{"compound": "Ir(acac)(CO)2 adsorbed on Ir(111) precovered with 5.6 CO per nm²", "system": "1.61 nm² cell, acac: acetylacetonate", "method": "rev-vdW-DF2", "nearest-neighbor distance from adsorbate Ir to surface Ir [Å]": 2.63, "minimum bond length from adsorbed-species carbon to surface iridium [Å]": 1.95, "length of the longest C-C bond within the adsorbed species [Å]": 1.50, "r_max(Ir–O), adsorbate-internal bonds [Å]": 2.04, "r_max(C–O), adsorbate-internal bonds [Å]": 1.29, "Ir–C bond length in the adsorbate [Å]": 2.07}